Calculated properties

Crystal	System	Functional	Remark	Result
amorphous Al2O3	reaction Al-O + H2 → Al-H + H-O of one molecule with one Al-O bond, at one 1.83 Å bond picked as typical, with the attacked Al bonded to 5 O, and the leaving O to 3 Al at angles of 98° and 107° to the bond	r²SCAN+rVV10	a learned potential made the glass; other bonds change too	zero-point energy correction to the reaction energy (relative to the free gas and the empty glass) 0.30 eV
adsorbate-free GaN(10-10)	etch step (*Cl)2(*N)GaCl → the surface without it + GaCl3(g) (GaCl3 leaving; once the site has reacted with 3 Cl2), supercell cross-section 0.99 nm²	r²SCAN+rVV10	-	zero-point correction to the reaction energy (to the separated products) -0.02 eV
Ir(111) surface, no adsorbates or surface termination groups	reaction BH3 → BH2* + H* (dissociative adsorption), periodic surface cell, 1.02 nm²	r²SCAN+rVV10	other bonds change too	ZPE(product) − ZPE(separated reactants) 0.00 eV
Mo(110) surface, no adsorbates or surface termination groups	reaction Br* + H* → HBr (ligand's removal by adsorbed hydrogen; following HBr → Br* + H*), periodic surface cell, 1.12 nm²	r²SCAN+rVV10	-	ZPE(separated products) − ZPE(initial state) -0.03 eV
otherwise hydrogen-terminated Si(110) surface	reaction SiCl2(g) → SiCl2* (addition to dangling bonds; the Si atom bridges the two sites) at two bonded surface atoms (bare Si and bare Si), periodic surface cell, 1.25 nm²	r²SCAN+rVV10	-	ZPE(product) − ZPE(separated reactants) 0.08 eV
amorphous Ga2O3	reaction Ga-O + H2O → Ga-OH + H-O of one molecule with one Ga-O bond, at one 1.93 Å bond picked for a low transition state, with the attacked Ga bonded to 4 O, and the leaving O to 3 Ga at angles of 93° and 137° to the bond	r²SCAN+rVV10	a learned potential made the glass; other bonds change too; the molecule falls apart with no barrier	zero-point energy correction to the reaction energy (relative to the free gas and the empty glass) 0.12 eV
otherwise hydrogen-terminated Si(110) surface	reaction Ge2H6(g) → GeH3* + GeH3* (dissociative adsorption; GeH3 goes to the Si atom and GeH3 to the Ge atom) at two bonded surface atoms (bare Si and bare Ge), periodic surface cell, 1.25 nm²	r²SCAN+rVV10	other bonds change too; the product isn't quite the equation's	ZPE(product) − ZPE(separated reactants) 0.00 eV
a-SiO2 (4.1 Si-CH3/nm²)	etch step (*O)3Si(CH3) + H2O(g) → (*O)3Si(OH) + CH4(g) (H2O replacing CH3), at the Si atom initially coordinated to three O at 1.61, 1.64 and 1.66 Å and one C at 1.84 Å, breaking the 1.84 Å bond, 1.45 nm² supercell	r²SCAN+rVV10	may include the release of crowding strain; one patch of a glass that a learned potential made; one site of one small amorphous model	ΔE_ZPE (separated reactants → separated products) 0.01 eV